crystal; space group; system; theory; remark; result
trigonal Sn3Ge4C(11-20) surface; #156; film 8.1 angstroms in thickness; HSE06; -; work function 4.63 eV
hexagonal MoWPt4 intermetallic; #191; -; r2SCAN; -; "density of states within about 0.4 eV of the Fermi level 0.732 states/eV per atom; energy of mixing from MoPt2 and WPt2 in the P6/mmm structure -2.044 meV/atom"
trigonal Fe6Co5Ni intermetallic; #164; (10-10) facet, film 3.4 angstroms in thickness; PBEsol+SOC; -; magnetic moment 2.18 μB/atom
orthorhombic Y2Pd4GaSn3 intermetallic; #21; Pt incorporated on the Pd sublattice (Pt_{Pd}) (site 2 of 3), 1 in every 12 substituted; SevenNet-0 (machine-learned potential); -; substitution energy -0.10 eV
Ti6CO2; Pnnm; (001) surface, 13.3 Å film; r2SCAN+D3(BJ)-ATM; -; work function 3.15 eV
orthorhombic AlInPAs; #24; neutral Al vacancy (V_{Al}), 32-atom simulation cell, with respect to the elemental phases; PBEsol; -; formation energy 4.25 eV
monoclinic GaIn3TeS3; #6; -; TM; doubtful: it includes the strain energy of another functional's geometry; formation energy -0.46 eV/atom
hexagonal Zr3Ti2Pt3 intermetallic; #193; neutral Pt vacancy (V_{Pt}), periodic cell with 32 atoms; r2SCAN+D3(BJ)-ATM; -; density of states within about 0.4 eV of the Fermi level 0.976 states/eV per atom